First-principles data

Hg6S2SeTe3 (Cm), +1% biaxial strain in the (001) plane | MACE-MPA-0+D3(BJ) (machine-learned potential) | energy relative to the unstrained cell: 0.781 meV/atom | mean in-plane stress, positive in tension: 0.409 GPa
NbO4W (Cmmm) | PBE+U | volume: 11.6 Å³/atom